Task: estimate the hybrid DFT (HSE06) result for a Mn_Al center in aluminum antimonide (space group F4̄3m, #216).
Answer: shortest Mn–Sb bond length, q = 0 2.69 Å, off-centre displacement of the Mn atom at charge 0 0.04 Å, shortest Mn–Sb bond length, q = -1 2.70 Å and off-centre displacement of the Mn atom at charge -1 0.05 Å